A C atom (in C8H17N2Ni; bonded to 3 H and C; 1.1 Å above the adsorbate-free surface's top heavy atom) of the adsorbed product of the step O-H* + Ni(iPr-amd)2 → O-Ni(iPr-amd)* + HiPr-amd (iPr-amd = N,N'-diisopropylacetamidinato) on α-cristobalite SiO2(101) with 4.9 Q³ silanols/nm² (surface coverage 0.61 nm⁻²) was studied in HSE06 ΔSCF on r2SCAN+rVV10 geometries (remark: not checked against measurements; the product may have lower forms), where its XPS chemical shift of C 1s vs. C bonded to 4 H in CH4(g) equals -0.96 eV.